First-principles data

We ran HSEsol on Au₂SnP₂ (space group P3̄m1) and found that its theoretical bandgap is 0.00 eV.
When Cu₂HfP₂ (space group P3̄m1) ((0001)-plane biaxial strain: -1.5%) is calculated with HSE06, the theoretical bandgap is 0.00 eV.